{"compound": "ordered PdGe₀.₂₅Si₀.₇₅", "space_group": "Pm, No. 6", "method": "RPBE", "mean density of states in a window of roughly ±0.2 eV centred on EF [states/eV per atom]": 0.281}
{"compound": "NbZr₂O₆", "space_group": "P3̄m1, No. 164", "system": "+1.2% biaxial strain in the (0001) plane", "method": "GGA-PBEsol", "remark": "doubtful: the average over energy may be far from the value at the Fermi level itself, and can even change the other way", "mean density of states in a window of roughly ±0.2 eV centred on EF [states/eV per atom]": 0.676}
{"compound": "SnTiI8", "space_group": "P2", "method": "DFT-LDA", "computed E_gap [eV]": 0.37}
{"compound": "KAlHf₂O₆", "space_group": "P4/mmm, No. 123", "method": "MS2", "remark": "doubtful: it includes the strain energy of another functional's geometry", "formation enthalpy [eV per atom]": -2.57}
{"compound": "Al4P3N", "space_group": "P-43m", "method": "GGA-PBEsol", "formation enthalpy [eV per atom]": -0.64}
{"compound": "PtSSe", "system": "2D sheet, +3% biaxial strain in its plane", "method": "GGA-PBE", "mean nearest-neighbor separation [Å]": 2.463, "height difference Δz between the highest and lowest atoms [Å]": 2.509, "shortest Pt–X distance (X in the first shell) [Å]": 2.429, "distance from platinum to the furthest atom in its first coordination sphere [Å]": 2.548}
{"compound": "PtCdSb₃", "space_group": "I4mm, No. 107", "method": "DFT-LDA", "mean density of states in a window of roughly ±0.2 eV centred on EF [states/eV per atom]": 0.508}
{"compound": "Pb₃BrI₅", "space_group": "P3m1, No. 156", "method": "rVV10", "single-crystal elastic constant C13 [GPa]": 13.17, "single-crystal elastic constant C33 [GPa]": 23.69, "single-crystal elastic constant C44 [GPa]": 7.84, "Poisson's ratio (Voigt–Reuss–Hill average)": 0.318}